First-principles data

According to Quantum ESPRESSO (PBE, equivalent core), the H3CO–Si–Si(O)–H surface dimer under +2% strain has a Si 2p shift of the left atom of 0.63 eV. At the VASP (PBE, half hole) level, the dimerized H2N–Si(CH2)–Si–NH2 surface shows a Si 2p shift of the left atom of 0.51 eV and a Si 2p shift of the right atom of 0.56 eV. At the r2SCAN ΔSCF with a full core hole level, the H3C–Si–CH2–Si–CH3 surface dimer under +2% strain shows a Si 2p shift of the left atom of 0.48 eV and a Si 2p shift of the right atom of 0.48 eV. According to r2SCAN ΔSCF with a full core hole, the H2N–Si–O–Si(NH)–F dimer under −1.7% strain has a Si 2p shift of the left atom of 1.45 eV and a Si 2p shift of the right atom of 2.11 eV. According to Quantum ESPRESSO (PBE, equivalent core), H3CO–Si–Si–SH dimers at +1% strain has a Si 2p shift of the left atom of 0.79 eV. According to VASP (PBE, half hole), the HO–Si–Si–H dimer under +1% strain has a Si 2p shift of the left atom of 0.92 eV. At the VASP (PBE, initial state) level, the F–Si–Si–CH3 surface dimer under +1% strain shows a Si 2p shift of the left atom of 0.76 eV and a Si 2p shift of the right atom of -0.04 eV. According to Quantum ESPRESSO (PBE, equivalent core), the H–Si(O)–NH–Si–CH3 dimer structure at a strain of +1% has a Si 2p shift of the left atom of 1.29 eV. At the Quantum ESPRESSO (PBE, equivalent core) level, H–Si–O–Si(NH)–H dimers at −1% strain shows a Si 2p shift of the left atom of 1.29 eV and a Si 2p shift of the right atom of 1.48 eV. At the Quantum ESPRESSO (PBE, equivalent core) level, F–Si–Si–H dimers at +0.5% strain shows a Si 2p shift of the left atom of 1.07 eV and a Si 2p shift of the right atom of 0.16 eV. According to Quantum ESPRESSO (PBE, equivalent core), the Si–NH–Si(NH) dimer capped with H2N– (left) and –F (right) at a strain of +0.5% has a Si 2p shift of the left atom of 1.37 eV and a Si 2p shift of the right atom of 2.00 eV. At the VASP (PBE, initial state) level, HO–Si(O)(O)–Si–CCH dimers at +1% strain shows a Si 2p shift of the left atom of 1.27 eV and a Si 2p shift of the right atom of 0.07 eV. According to r2SCAN ΔSCF with a full core hole, H3C–Si(O)–Si–Cl dimers at +1.5% strain has a Si 2p shift of the left atom of 0.72 eV and a Si 2p shift of the right atom of 0.82 eV. According to Quantum ESPRESSO (PBE, equivalent core), H3CO–Si–Si–NH2 dimers at +1% strain has a Si 2p shift of the left atom of 0.85 eV and a Si 2p shift of the right atom of 0.61 eV. At the VASP (PBE, half hole) level, H3C–Si(O)(O)–S–Si–OH dimers at +0.5% strain shows a Si 2p shift of the left atom of 3.14 eV and a Si 2p shift of the right atom of 1.39 eV. According to VASP (PBE, half hole), a +0.5% strained surface of HS–Si–O–Si(O)–NH2 dimers has a Si 2p shift of the left atom of 1.55 eV and a Si 2p shift of the right atom of 1.73 eV. According to Quantum ESPRESSO (PBE, equivalent core), H3C–Si–O–Si(NH)–F dimers at +0.5% strain has a Si 2p shift of the left atom of 1.29 eV and a Si 2p shift of the right atom of 2.20 eV. At the Quantum ESPRESSO (PBE, equivalent core) level, the F–Si–CH2–Si(O)–NH2 dimer under −1% strain shows a Si 2p shift of the left atom of 1.50 eV and a Si 2p shift of the right atom of 1.50 eV. At the VASP (PBE, half hole) level, HO–Si–NH–Si(O)–OCH3 dimers at +2% strain shows a Si 2p shift of the left atom of 1.42 eV and a Si 2p shift of the right atom of 1.80 eV. According to VASP (PBE, initial state), HO–Si–O–Si(O)–CH3 dimers at +1.5% strain has a Si 2p shift of the left atom of 0.66 eV and a Si 2p shift of the right atom of 0.52 eV. According to VASP (PBE, half hole), HS–Si(O)–CH2–Si(O)–NH2 dimers at +0.5% strain has a Si 2p shift of the left atom of 1.38 eV and a Si 2p shift of the right atom of 1.10 eV. At the Quantum ESPRESSO (PBE, equivalent core) level, the Si–CH2–Si dimer bearing HO on the left Si atom and PH2 on the right shows a Si 2p shift of the left atom of 0.92 eV and a Si 2p shift of the right atom of 0.56 eV. At the VASP (PBE, initial state) level, the H2N–Si–CH2–Si–OH surface dimer under +0.5% strain shows a Si 2p shift of the left atom of 0.43 eV and a Si 2p shift of the right atom of 0.11 eV. At the r2SCAN ΔSCF with a full core hole level, the H2N-Si-Si-NH2 dimer structure (ε = +1.5%) shows a Si 2p shift of the left atom of 0.53 eV and a Si 2p shift of the right atom of 0.48 eV.